Computed values

SbAsTe2S [R3m]
functional: HSE06 with spin-orbit coupling
linear-in-k spin-splitting parameter of the conduction band edge from HSE06: 3.64 eV Å
overall uniaxial spin fraction at the conduction band minimum in HSE06: 50 %
difference between the minimum direct gap and the fundamental gap (HSE06+SOC): 0.00 eV
HSE06 overall share of valence-band-edge spins along a single axis: 50 %
valley splitting at the valence band maximum (HSE06): 0.000 meV
Rashba-like share of the spin pattern at the bottom of the conduction band (HSE06 hybrid functional): 100 %